DFT results

orthorhombic Zr₄In₂AlGa (Cmmm) (1 + 1 superlattice) was studied in OFR2, where its E_form equals -0.43 eV per atom.
Within GGA-PBEsol, tetragonal Cr₄AlGa (P4/mmm) (1 + 1 superlattice) (remark: doubtful) is found to have a density of states within about 0.4 eV of the Fermi energy of 0.631 states/eV per atom, a spin polarization P close to the Fermi level of 4.40 %, a G_VRH of 113.4 GPa, a maximum site-projected spin moment of 0.905 μ_B, a νH of 0.244 and a polycrystalline longitudinal sound velocity of 6.966 km/s.
Within vdW-DF-cx, monoclinic Y₈ON (C2) (1 + 1 superlattice) (remark: doubtful: it includes the strain energy of another functional's geometry) is found to have an E_form of -0.89 eV per atom.
Within HSE, hexagonal TaRuSi (P-6m2) is found to have a density of states within about 0.4 eV of the Fermi energy of 0.384 states/eV per atom.
Within GGA-PBEsol, tetragonal HfZrNi₂Au₂Si₄ (P-4m2) (1 + 1 superlattice) is found to have a density of states within about 0.4 eV of the Fermi energy of 0.373 states/eV per atom, a G_VRH of 58.77 GPa, a Young's modulus E in the Hill approximation of 158.4 GPa, a νH of 0.348, a polycrystalline longitudinal sound velocity of 5.039 km/s and a vt (polycrystal) of 2.436 km/s.
Y4CdPdAg2 (P4/nmm) (2 + 2 superlattice) was studied in r²SCAN, where its E_form equals -0.50 eV per atom.
trigonal Na₂SrSeS (P-3m1) (2 + 2 superlattice) was studied in PET-OMat-S (machine-learned potential), where its E_form equals -1.47 eV per atom.
orthorhombic MgCdHg₂Se₄ (Pmm2) was studied in GGA-PBEsol, where its average volume per atom equals 28.1 Å³/atom.
Within PET-OMAD-S+D3(BJ) (machine-learned potential), rhombohedral SbGaSe₂Te (R3m) is found to have an average volume per atom of 26.4 Å³/atom.
LiNbO3-type ZnGeO3 (R3c) was studied in PBEsol+D3, where its computed band gap equals 1.71 eV.
LaAg2In2 (I4/mmm) was studied in r²SCAN, where its density of states within about 0.4 eV of the Fermi energy equals 0.567 states/eV per atom.
trigonal YBiO₃ (P-3m1) (2 + 2 superlattice) was studied in HSE, where its elastic stiffness constant C44 equals 53.12 GPa, its νH equals 0.383, its polycrystalline longitudinal sound velocity equals 4.869 km/s, its vt (polycrystal) equals 2.122 km/s and its Debye temperature (elastic) equals 293.6 K.
monoclinic YScC₃N₆ (P2₁/m) (2 + 2 superlattice) was studied in r²SCAN, where its E_form equals -0.93 eV per atom.
tetragonal CdHgSe₂ (P-4m2) (3 + 3 superlattice) was studied in r²SCAN, where its average volume per atom equals 29.3 Å³/atom.
Within GGA-PBEsol, orthorhombic ZrNbMo₂Si₂ (Pmn2₁) is found to have an average volume per atom of 15.8 Å³/atom.
Within r²SCAN, triclinic AsPTe₂S₄ (P1) (2 + 2 superlattice) is found to have a computed band gap of 1.09 eV.
CsBrCl2 (R-3m) was studied in SevenNet-l3i5 (machine-learned potential), where its G_VRH equals 2.52 GPa, its Young's modulus E in the Hill approximation equals 6.95 GPa, its elastic stiffness constant C11 equals 12.29 GPa, its elastic stiffness constant C12 equals 7.74 GPa, its elastic stiffness constant C13 equals 4.11 GPa and its elastic stiffness constant C33 equals 30.73 GPa.
Within HSE, zircon-type gadolinium arsenate is found to have a magnetic moment per atom of 1.17 Bohr magnetons per atom.
Within r²SCAN, RbKCu2C4 (P-4m2) (1 + 1 superlattice) is found to have a median ħω of optical transitions of 4.392 eV.
tetragonal ErPS₄ (I4₁/amd) was studied in GGA-PBEsol, where its length of lattice vector a equals 8.739 Å, its lattice parameter c equals 7.109 Å, its D_calc equals 3.994 g cm⁻³, its ⟨dNN⟩ equals 2.162 Å and its mean P–neighbor distance (4 nearest neighbors) equals 2.050 Å.
cubic Nb₃In (Pm-3n) was studied in r²SCAN (remark: doubtful: the average over energy may be far from the value at the Fermi level itself, and can even change the other way), where its density of states within about 0.4 eV of the Fermi energy equals 1.249 states/eV per atom.
Within r²SCAN, orthorhombic FeRuSi₄ (Pmma) (2 + 2 superlattice) is found to have an average volume per atom of 13.3 Å³/atom.
monoclinic La₂Y₂PTeSe₂ (Pm) (1 + 1 superlattice) was studied in r²SCAN, where its density of states within about 0.4 eV of the Fermi energy equals 0.417 states/eV per atom.
rhombohedral niobium diselenide (NbSe₂) (R-3m) was studied in rev-vdW-DF2, where its density of states within about 0.4 eV of the Fermi energy equals 0.540 states/eV per atom.